hafnium zirconate(1 1 0) (space group I41md), outermost layer 2 O, subsurface HfZr; r²SCAN; surface energy: 1.41 J/m2
Ho2SbO2(0 0 1) (space group I4/mmm), outermost layer half a plane of Sb, subsurface Ho; r²SCAN; surface energy: 1.12 J/m2
CsCu2Br3(1 1 0) (space group Cmcm), outermost layer Br, subsurface Cs; r²SCAN+rVV10; surface energy: 0.21 J/m2
ε-diiron trioxide(0 1 0), outermost layer O, subsurface half a plane of O and Fe; r²SCAN+U; surface energy: 1.27 J/m2; vs measured: Fe2O3 (R-3c): mean surface energy 1.35 J/m² (300 K)
Sc6PS5(1 0 -1) (space group C2/m), outermost layer Sc6PS5, subsurface Sc6PS5; r²SCAN; surface energy: 0.70 J/m2
Ca3Ag4In2(0 1 0) (space group C2/m), outermost layer Ca3Ag4In2, subsurface Ca3Ag4In2; r²SCAN; surface energy: 0.80 J/m2
dizinc stannate(1 1 1) (space group Cmmm), outermost layer 2 O, subsurface Zn; r²SCAN; surface energy: 1.12 J/m2
BaMg2Si2O7(0 0 1) (space group C2/c), outermost layer MgO, subsurface O; r²SCAN; surface energy: 1.31 J/m2
FeCoAl (space group P3m1), (11-20) surface, ending in FeCoAl over FeCoAl; r²SCAN; surface energy: 2.18 J/m2
ilmenite-type MgSnO3 (space group R-3), (01-12) surface, ending in 2 O over MgSn; r²SCAN; surface energy: 1.49 J/m2
MgTi2(PO4)3(11-26) (space group R-3c), outermost layer O, subsurface O and 4 O; r²SCAN; surface energy: 0.81 J/m2
VRh2Zn (space group Pmmm), (011) surface, ending in 2 Rh over VZn; r²SCAN; surface energy: 2.13 J/m2